PbCdSn2Se4 [No. 10], +1.5% uniaxial strain along [100], other dimensions held | r2SCAN | nearest-neighbor distance averaged over all atoms 2.974 Å | smallest first-neighbour distance of tin 2.967 Å | longest Sn–neighbour distance in the first coordination sphere 3.075 Å
BaAg2Sn2 [I4/mmm], +1.5% biaxial strain in the (100) plane, other dimensions held | PBEsol | nearest-neighbor distance averaged over all atoms 2.974 Å | smallest first-neighbour distance of tin 2.791 Å | longest Sn–neighbour distance in the first coordination sphere 2.916 Å